Calculated properties

We ran ωB97X-D3(BJ) on the post-reactive complex for NbH3F2 + SiH4 → NbH4F + SiH3F (ligand exchange, gas phase) (multiplicity: singlet) and found that its Nb-F bond length (bond that breaks during the reaction) is 3.77 Å, its MBO(Nb–F) for the bond broken during the reaction is 0.02, its Si-H bond length (bond that breaks during the reaction) is 1.81 Å, its MBO(Si–H) for the bond broken during the reaction is 0.37, its Nb-H bond distance (bond that forms during the reaction) is 1.80 Å and its Nb–H Mayer BO (bond made in the reaction) is 0.57.
When the gas-phase ligand exchange Nb(C2H5)F4 + Zn(C2H5)2 → Nb(C2H5)2F3 + Zn(C2H5)F is calculated with ωB97X-D3(BJ), the reacting Nb-F bond length in reactant 1 is 1.85 Å, the BO_Mayer(Nb–F) of the reacting bond in reactant 1 is 0.94, the Nb Hirshfeld charge (first reactant) is 1.04 e, the r(Zn-C) for the reacting bond of reactant 2 is 1.96 Å, the MBO(Zn–C) for the reacting bond in the second reactant is 0.97 and the Hirshfeld charge on Zn in the second reactant is 0.48 e.